[r²SCAN+rVV10 with HSE06 band edges] P63/mmc MnBi(10-10) on Pnma Sr3SiO(100) (remark: this method failed a lab check: a barrier's change between two metals on one substrate): electron barrier height = 0.81 eV, hole barrier height = -0.13 eV
[r²SCAN+rVV10 with HSE06 band edges] δ-Ni2Si (001)/tetragonal AuI (001) interface (remark: this method failed a lab check: a barrier's change between two metals on one substrate): electron barrier height = 1.30 eV, hole barrier height = 0.80 eV
[r²SCAN with HSE06 band edges] 6H-SiC (0001)/Y3Si5 interface (remark: this method failed its lab check): electron barrier height = 0.83 eV, hole barrier height = 2.08 eV
[r²SCAN with HSE06 band edges] c-BN (110)/Mo3Ga interface (remark: this method failed its lab check): electron barrier height = 3.36 eV, hole barrier height = 2.42 eV
[r²SCAN with HSE06 band edges] TiC on CdZnTe2(001) (remark: this method failed a lab check: a barrier's change between two contacts on one III–V crystal; this method failed a lab check: a barrier's change between two nitrides or other such compounds on Si or Ge): electron barrier height = 0.53 eV, hole barrier height = 0.94 eV
[r²SCAN with hybrid band edges] amorphous Ga0.5Y0.5O1.29N0.14 on GaN (remark: a learned potential made the glass; this method failed a lab check: barrier for electrons): conduction band offset ΔEc (positive if lower in the semiconductor) = 0.963 eV
[r²SCAN with HSE06 band edges] AlN (0001)/TiRh3 interface (remark: this method failed its lab check): electron barrier height = 3.14 eV, hole barrier height = 2.46 eV
[r²SCAN+rVV10 with HSE06 band edges] hexagonal NiAs (10-10)/cubic AlAs (110) interface (remark: this method failed a lab check: a barrier's change between two metals on one substrate): electron barrier height = 0.93 eV, hole barrier height = 1.05 eV
[r²SCAN with HSE06 band edges] WSi2 on Si(001), with segregated H (remark: this method failed its lab check): electron barrier height = 0.58 eV, hole barrier height = 0.54 eV
[r²SCAN with hybrid band edges] amorphous SiTiO4 on InGaP2 (remark: a learned potential made the glass; this method failed its lab check): conduction band offset ΔEc (positive if lower in the semiconductor) = 1.81 eV, valence band offset ΔEv (positive if lower in the insulator) = 3.028 eV
[r²SCAN with HSE06 band edges] ScSi on ZnTe(001) (remark: this method failed a lab check: a barrier's change between two contacts on one III–V crystal; this method failed a lab check: a barrier's change between two nitrides or other such compounds on Si or Ge): electron barrier height = 0.95 eV, hole barrier height = 1.01 eV
[r²SCAN with HSE06 band edges] Gd3Si5 on Si(001), with segregated W (remark: this method failed its lab check; 4f levels left out): electron barrier height = 0.47 eV, hole barrier height = 0.65 eV
[r²SCAN with hybrid band edges] a-Y0.8Si0.2O1.6/ML WSe2 (remark: a learned potential made the glass; this method failed its lab check): conduction band offset ΔEc (positive if lower in the semiconductor) = 2.664 eV, valence band offset ΔEv (positive if lower in the insulator) = 1.844 eV
[r²SCAN+rVV10 with HSE06 band edges] interface between Mo (110) and InTaO4 (−111) (wolframite type): electron barrier height = 1.82 eV
[r²SCAN+rVV10 with HSE06 band edges] hexagonal Hf (10-10)/tetragonal La2O2Te (102) interface (remark: this method failed a lab check: a barrier's change between two metals on one substrate): electron barrier height = 0.74 eV, hole barrier height = 1.88 eV
[r²SCAN with HSE06 band edges] Si (001)/Zr3Si2 interface, with segregated Ga (remark: this method failed its lab check): electron barrier height = 0.26 eV, hole barrier height = 0.85 eV